Calculated properties

According to TASK on r2SCAN geometries, 4H-SiC (space group P6₃mc) in which Te replaces 2.08% of the Si atoms (1.0×10²¹ cm⁻³) (ordered array of neutral impurities on hexagonal (h) sites, 4 nearest-neighbor C, pure host's r2SCAN lattice, local symmetry 3m, spin-orbit coupling neglected) (remark: not checked against measurements; another form is close in energy, and other methods may prefer it; one dopant per cell can't show mixed charge states) has a number of free carriers each dopant contributes to the host bands of 0.00.

At the GGA-PBEsol level, wurtzite-type Ga0.75Sc0.25N containing O at 6.25% of anion sites and charge-balancing cation vacancies at 2.08% of cation sites (cell relaxed to zero stress, single Ga35Sc12N45O3 SQS, all units switched together via the layered hexagonal phase) (remark: the same calculation in r2SCAN+rVV10 missed its lab check; real films switch at far lower fields) shows an intrinsic coercive field from max. dE/dP along the path, forward switching of 22.1 MV/cm and a backward intrinsic coercive field (maximum-slope estimate from the switching path) of 21.8 MV/cm.